Calculated properties

We ran r²SCAN on the CaLaInGa (110) surface in F$\bar{4}$3m, No. 216 (10.7 Å film) and found that its vacuum work function is 3.15 eV.
We ran MS-B86bl on the SnGe$_2$ (001) surface in Cmcm, No. 63 (10.3 Å film, hydrogen-capped) and found that its vacuum work function is 3.86 eV.
When the (001) surface of Nb2VC2 in C2/m (5.5 Å film) is calculated with v2-sregTM, the vacuum work function is 3.44 eV.
When the YIrZn (100) surface in Cmcm, No. 63 (4.1 Å film) is calculated with HSEsol (remark: doubtful), the vacuum work function is 3.28 eV.
We ran r²SCAN on a (10-11) film of AuAg$_4$ (about 10 Å thick ({733} on the underlying cubic axes), with In for the outermost Ag) (remark: doubtful) and found that its vacuum work function is 4.31 eV.
When the V$_3$W$_2$Mo$_3$ (010) surface in Immm, No. 71 (8.7 Å film) is calculated with HSE, the vacuum work function is 4.72 eV.
We ran vdW-DF-cx on the MgAu$_2$Ga (10$\bar{1}$0) surface in P6$_3$/mmc, No. 194 (11.4 Å film) and found that its vacuum work function is 4.00 eV.
We ran AM05 on the Ni$_5$Ge (110) surface in Cmme, No. 67 (6.0 Å film) and found that its vacuum work function is 4.81 eV.
When the PtSbSe (010) surface in Pmn2$_1$, No. 31 (15.5 Å film) is calculated with HSE (remark: doubtful), the vacuum work function is 4.33 eV.
We ran r²SCAN+D3(BJ) on a sheet of TaPt2SSe5 in Cm (2 layers) (remark: doubtful) and found that its vacuum work function is 4.47 eV.
When the ZrTa$_2$Al$_4$ (101) surface in I4/mmm, No. 139 (12.6 Å film) is calculated with vdW-DF-cx, the vacuum work function is 4.38 eV.
We ran BEEF-vdW on the Ru$_5$Ni (10$\bar{1}$0) surface in R32, No. 155 (8.0 Å film) and found that its vacuum work function is 4.71 eV.
When the V$_3$Ga$_2$ (100) surface in P4/mbm, No. 127 (13.0 Å film) is calculated with r²SCAN+SOC, the vacuum work function is 4.39 eV.
We ran LDA on the (110) surface of VMn5Ga4 in P4/mmm (6.0 Å film) (remark: doubtful) and found that its vacuum work function is 4.80 eV.
We ran r²SCAN+SOC on the ZrCoSi (001) surface in Pnma, No. 62 (7.0 Å film) and found that its vacuum work function is 3.37 eV.
We ran LDA on a sheet of TaMoS$_3$Te in P2/m, No. 10 (3 layers) (remark: doubtful) and found that its vacuum work function is 5.11 eV.
When the Pt$_5$Al (100) surface in C2/m, No. 12 (11.5 Å film) is calculated with r²SCAN, the vacuum work function is 5.36 eV.
We ran HSE on S-site As (AsS) (site 2 of 3) in a sheet of WMoS$_3$Se (16.7% As) (remark: doubtful) and found that its vacuum work function is 5.83 eV.
We ran r²SCAN on the (010) surface of CaYRhGa in Amm2 (6.0 Å film) and found that its vacuum work function is 3.44 eV.
We ran GGA-PBEsol on the (101) surface of CaLa2Pd2 in P4/mbm (12.7 Å film) and found that its vacuum work function is 2.89 eV.
We ran r²SCAN on the (11-20) surface of Co3PtPd in R3m (7.9 Å film) and found that its vacuum work function is 4.62 eV.
When the (10-10) surface of Hf2TlC in P63/mmc (11.5 Å film) is calculated with HSE, the vacuum work function is 3.53 eV.
We ran PBEsol+SOC on a (001) film of Ag$_2$Cu$_3$Al (about 13 Å thick (on the ordered crystal's own axes), with Co for the outermost Ag) and found that its vacuum work function is 4.84 eV.
When a (111) film of tantalum dihydride (about 10 Å thick, with N for the outermost H) is calculated with r²SCAN, the vacuum work function is 5.08 eV.